Simulation summary

[TASK on r2SCAN+rVV10 geometries] orthorhombic (Pca2_1) Hf0.5Zr0.5O2(001) ferroelectric capacitor with Ti-terminated TiN(111) electrodes at zero bias, 8 cation planes thick, ordered alloy, rock-salt TiN strained to fit the film, abrupt single-domain model, polarization counted from cubic fluorite, with Mo in place of the metal of the electrode's first plane at its top interface (remark: not checked against measurements): average electron barrier of the two contacts, poled up minus poled down = 0.68 eV
[PBEsol on r2SCAN+rVV10 geometries] polar Pca2_1 HfO2(001) slab between the (110) faces of two tungsten electrodes shorted together, 8 cation planes thick, bcc W strained to fit the film, abrupt single-domain model, polarization counted from cubic fluorite, with 1/2 O removed for each outermost cation at its top interface (remark: not checked against measurements): average electron barrier of the two contacts, poled up minus poled down = -0.46 eV, energy asymmetry between the polar states, E(Pup) − E(P_down) = 0.21 J/m^2
[RPBE on r2SCAN+rVV10 geometries] a shorted capacitor of polar (Pca21) ZrO2 (111) between Ru(0001) electrodes, 6 cation planes thick, hcp Ru strained to fit the film, abrupt single-domain model, polarization counted from cubic fluorite, with 1/2 F added for each outermost cation at its top interface (remark: not checked against measurements; rough, as the potential in the film isn't linear): average electron barrier of the two contacts, poled up minus poled down = 0.05 eV
[RPBE on r2SCAN+rVV10 geometries] shorted PbTiO3-based FeCAP (P4mm phase, (001) orientation) with Cr(001) electrodes, 16 cation planes thick, ending in TiO2 below and PbO above, bcc Cr strained to fit the film, abrupt single-domain model (remark: not checked against measurements; carriers spilled into the film in r2SCAN+rVV10, so barriers and fields reflect a pinned band edge, not the interface; sensitive to the k-mesh): average electron barrier of the two contacts, poled up minus poled down = 0.22 eV
[RPBE on r2SCAN+rVV10 geometries] polar Pca2_1 ZrO2(001) slab between the (110) faces of two tungsten electrodes shorted together, 8 cation planes thick, bcc W strained to fit the film, abrupt single-domain model, polarization counted from cubic fluorite, with 1/2 O removed and 1/2 F added for each outermost cation at its top interface (remark: not checked against measurements): average electron barrier of the two contacts, poled up minus poled down = -0.10 eV, energy asymmetry between the polar states, E(Pup) − E(P_down) = 0.02 J/m^2
[r2SCAN+rVV10] shorted PbTiO3-based FeCAP (P4mm phase, (001) orientation) with Rh(001) electrodes, 16-cation-plane film, TiO2-terminated at the bottom and PbO-terminated at the top, Rh (fcc) strained to the film in-plane lattice, sharp interfaces, single domain (remark: not checked against measurements; carriers spilled into the film in r2SCAN+rVV10, so barriers and fields reflect a pinned band edge, not the interface): average electron barrier of the two contacts, poled up minus poled down = 0.64 eV, first-order offset voltage applied to the top electrode to make Pup and P_down equally stable = 0.55 V
[r2SCAN+rVV10] a shorted capacitor of polar (Pca21) Hf0.5Zr0.5O2 (111) between Ru(0001) electrodes, 6 cation planes thick, ordered alloy, hcp Ru strained to fit the film, abrupt single-domain model, polarization counted from cubic fluorite, with Ge in place of all the outermost cations at its top interface (remark: not checked against measurements): average electron barrier of the two contacts, poled up minus poled down = -0.21 eV, energy asymmetry between the polar states, E(Pup) − E(P_down) = -0.46 J/m^2, first-order offset voltage applied to the top electrode to make Pup and P_down equally stable = 0.75 V
[TASK on r2SCAN+rVV10 geometries] a shorted capacitor of polar (Pca21) ZrO2 (001) between Ti-ended TiN(111) electrodes, 8 cation planes thick, rock-salt TiN strained to fit the film, abrupt single-domain model, polarization counted from cubic fluorite, with 1/2 O removed and 1/2 N added for each outermost cation at its top interface (remark: not checked against measurements; a band edge is near the Fermi level in r2SCAN+rVV10, so carriers may spill into the film; electrons in the film probably pin an interface's barrier): average electron barrier of the two contacts, poled up minus poled down = -0.14 eV
[RPBE on r2SCAN+rVV10 geometries] wurtzite Al0.67Sc0.33N(0001) film sandwiched between two Pt(111) electrodes under short-circuit boundary conditions, 8 cation planes thick, ordered alloy with zigzag chains of the rarer cation, fcc Pt strained to fit the film, abrupt single-domain model, with 1 N removed and 1 O added for each outermost cation at its top interface (remark: not checked against measurements; a band edge is near the Fermi level in r2SCAN+rVV10, so carriers may spill into the film): average electron barrier of the two contacts, poled up minus poled down = -1.18 eV
[PBEsol on r2SCAN+rVV10 geometries] wurtzite Al0.67Sc0.33N(0001) film sandwiched between two W(110) electrodes under short-circuit boundary conditions, 8 cation planes thick, ordered alloy with zigzag chains of the rarer cation, bcc W strained to fit the film, abrupt single-domain model, with 1/3 N added for each outermost cation at its top interface (remark: not checked against measurements): average electron barrier of the two contacts, poled up minus poled down = -0.07 eV, energy asymmetry between the polar states, E(Pup) − E(P_down) = -0.72 J/m^2
[TASK on r2SCAN+rVV10 geometries] a shorted capacitor of polar (Pca21) HfO2 (001) between Ti-ended TiN(111) electrodes, 8 cation planes thick, rock-salt TiN strained to fit the film, abrupt single-domain model, polarization counted from cubic fluorite, with 1/2 O added and 1/2 H added for each outermost cation at its top interface (remark: not checked against measurements): average electron barrier of the two contacts, poled up minus poled down = -0.09 eV
[RPBE on r2SCAN+rVV10 geometries] a shorted capacitor of polar (Pca21) ZrO2 (001) between Mo(110) electrodes, 8 cation planes thick, bcc Mo strained to fit the film, abrupt single-domain model, polarization counted from cubic fluorite, with 1/2 O added and 1/2 H added for each outermost cation at its top interface (remark: not checked against measurements): average electron barrier of the two contacts, poled up minus poled down = 0.06 eV, energy asymmetry between the polar states, E(Pup) − E(P_down) = -0.07 J/m^2